Simulation summary

Compound  Symmetry  System  Method  m_e* [m_0]
rhombohedral AgNCO  R3m  -  DFT (PBEsol)  0.71
1T-PtS2  -  shear strain of +6.75% between the [11-20] and [0001] directions  optB86b-vdW  0.28